r2SCAN meta-GGA run on CaN2Zn2 (#164) finished: atomic volume = 12 A^3/atom
r2SCAN+U run on Co3Ni5O10 (#8) finished: atomic volume = 10 A^3/atom